Calculated properties

Formula & Space group & Theory & Compression modulus [GPa] \\
\hline
Ca5InAl5 & P-6m2, #187 & DFT-r2SCAN & 44 \\